First-principles data

Q: What does PET-OMAD-S (machine-learned potential) give for Mo3TiC2Sn2 [P3m1]?
A: The second-order elastic constant C44 is 74.89 GPa, the Poisson's ratio (Hill) is 0.322, the polycrystalline longitudinal sound velocity is 5.377 km s⁻¹, the aggregate shear-wave velocity VS is 2.756 km s⁻¹ and the Debye temperature from elastic constants is 377.5 K.

Q: What does SevenNet-l3i5 (machine-learned potential) give for YW2Si2C [P4/mmm]?
A: The second-order elastic constant C44 is 44.27 GPa, the Poisson's ratio (Hill) is 0.340, the polycrystalline longitudinal sound velocity is 5.247 km s⁻¹, the aggregate shear-wave velocity VS is 2.586 km s⁻¹ and the Debye temperature from elastic constants is 345.2 K.

Q: What does MACE-MPA-0 (machine-learned potential) give for La2PtSe [R-3m]?
A: The second-order elastic constant C44 is 27.96 GPa, the Poisson's ratio (Hill) is 0.328, the polycrystalline longitudinal sound velocity is 3.407 km s⁻¹, the aggregate shear-wave velocity VS is 1.725 km s⁻¹ and the Debye temperature from elastic constants is 187.7 K.

Task: estimate the PET-OMat-S (machine-learned potential) result for MgIrNi2C [P4/mmm].
Answer: second-order elastic constant C44 55.59 GPa, Poisson's ratio (Hill) 0.323, polycrystalline longitudinal sound velocity 5.501 km s⁻¹, aggregate shear-wave velocity VS 2.813 km s⁻¹ and Debye temperature from elastic constants 409.4 K

Q: What does PET-OMat-S (machine-learned potential) give for Ag5Cu3 [P4/mmm]?
A: The second-order elastic constant C44 is 44.67 GPa, the Poisson's ratio (Hill) is 0.376, the polycrystalline longitudinal sound velocity is 3.734 km s⁻¹, the aggregate shear-wave velocity VS is 1.664 km s⁻¹ and the Debye temperature from elastic constants is 223.9 K.

Task: estimate the PET-MAD-S 1.6+D3(BJ) (machine-learned potential) result for Ga3Al4As7 [R3m].
Answer: second-order elastic constant C44 35.31 GPa, Poisson's ratio (Hill) 0.256, empirical-model Hv 6.091 GPa, polycrystalline longitudinal sound velocity 5.266 km s⁻¹, aggregate shear-wave velocity VS 3.017 km s⁻¹ and Debye temperature from elastic constants 353.3 K

Task: estimate the MACE-MPA-0 (machine-learned potential) result for BaAuO2 [P6_3/mmc].
Answer: second-order elastic constant C44 7.22 GPa, Poisson's ratio (Hill) 0.359, polycrystalline longitudinal sound velocity 3.024 km s⁻¹, aggregate shear-wave velocity VS 1.417 km s⁻¹ and Debye temperature from elastic constants 164.8 K

Task: estimate the SevenNet-0+D3(BJ) (machine-learned potential) result for CaTaNO2 [P4mm] (remark: doubtful: it relaxed to a cell whose proportions differ from the given one's by over 8%).
Answer: second-order elastic constant C44 39.83 GPa, Poisson's ratio (Hill) 0.329, polycrystalline longitudinal sound velocity 5.784 km s⁻¹, aggregate shear-wave velocity VS 2.919 km s⁻¹ and Debye temperature from elastic constants 414.2 K

Task: estimate the PET-OMat-S (machine-learned potential) result for MoIr2Ga [P4/mmm].
Answer: second-order elastic constant C44 118.1 GPa, Poisson's ratio (Hill) 0.293, polycrystalline longitudinal sound velocity 5.151 km s⁻¹, aggregate shear-wave velocity VS 2.789 km s⁻¹ and Debye temperature from elastic constants 378.8 K

Q: What does PET-OMat-S (machine-learned potential) give for AgIrS2 [R-3m]?
A: The second-order elastic constant C44 is 6.37 GPa and the Poisson's ratio (Hill) is 0.391.

Task: estimate the PBEsol result for AlFeB2O6 [R-3] (remark: not the ground state).
Answer: second-order elastic constant C44 92.41 GPa, maximum local spin moment 3.988 μB, Poisson's ratio (Hill) 0.263, polycrystalline longitudinal sound velocity 9.424 km s⁻¹, aggregate shear-wave velocity VS 5.347 km s⁻¹ and Debye temperature from elastic constants 868.8 K

Q: What does MACE-MPA-0 (machine-learned potential) give for Y2Ir3Zn [R-3m]?
A: The second-order elastic constant C44 is 35.32 GPa, the Poisson's ratio (Hill) is 0.368, the polycrystalline longitudinal sound velocity is 4.149 km s⁻¹, the aggregate shear-wave velocity VS is 1.894 km s⁻¹ and the Debye temperature from elastic constants is 241.9 K.